First-principles data

crystal; system; theory; remark; result
two-step (AB) thermal ALD of Mo on single-crystal Mo(111), A = MoOCl₄, B = H₂O; doses: 10 Pa for 2 s then 100 Pa for 10 s, with 5 s purges; a mean-field microkinetic model on r2SCAN+rVV10//rev-vdW-DF2 (worse than guessing on published processes); "this model missed its lab check; saturation is unsure, as dense layers rebuild the surface; no growth of Mo, with solid MoCl2 favoured; that may be false, as this functional puts deposition too far uphill"; net Mo GPC at 100 °C 0.00 atoms/nm²
amorphous InGaZnO4; O atom (bonded to 2 In and 1 Ga at 1.82 to 2.19 Å), defect-free, quenched sample 8; HSE06 on r2SCAN geometries; "such values missed their lab check; a learned potential made the glass"; nuclear quadrupole coupling constant C_Q of ¹⁷O 5.12 MHz
α-cristobalite SiO₂(101) terminated by 4.9 non-geminal single silanol groups per nm²; "reaction O-SiMe3* + N2O → O-SiMe2(OMe)* + N2 (oxidant's insertion; following O-H* + SiMe3(NMe2) → O-SiMe3* + HNMe2; the grafted Si is bonded to one O of the surface), 1.63 nm² surface cell"; ωB97M-V//r2SCAN+rVV10 with a CCSD(T) cluster correction; not checked against measurements; "pre-reaction adsorption energy, negative when bound -0.33 eV; E(separated products) − E(separated reactants) -3.63 eV; E(adsorbed products) − E(separated reactants), before desorption -3.79 eV; desorption energy E_des (gaseous product) 0.16 eV"
clean (0001) facet of Ru; "bis(ethylcyclopentadienyl)ruthenium adsorbed on a full inhibitor layer of benzaldehyde (bound by benzaldehyde → C7H5O* + ½ H2; 2.5 per nm²), 1.57 nm² slab cell, gas phase at 10 Pa"; transition-state theory on optB88-vdW//r2SCAN+rVV10; "not checked against measurements; with estimated vibrations"; lg θeq for molecular adsorption at 250 °C, with no reactions considered -3.6
a free-standing (110) film of 5 cation layers cut from polar orthorhombic (Pmn21) HfO2; indexed on a 3.4 × 5.1 × 3.8 Å cell, with 1 HF taken up on each face per 47 Å² cell; one-shot HSE06 on r2SCAN+rVV10 orbitals and geometries; "not checked against measurements; sensitive to the arrangement of H; the k-mesh can miss a band edge"; "ionization energy averaged over both surfaces 8.29 eV; electron affinity χ (two-surface average) 2.68 eV; calculated bandgap energy (counting any surface states) 5.6 eV"
Ta_3 cluster on the bare buckled-dimer Si(100) surface in its p(2×2) cell; lowest-energy flat-lying configuration; r2SCAN+rVV10; "an atom lies within the surface; the flat form isn't level"; "r_min(Ta-Ta) within the cluster 2.62 Å; d_min(Si_surf) 2.53 Å; total Bader charge of the cluster 1.96 e; cluster net spin magnetic moment from Hirshfeld analysis 0.8 μ_B; cluster–substrate binding energy excluding the relaxation of the detached cluster (positive = bound) 12.26 eV"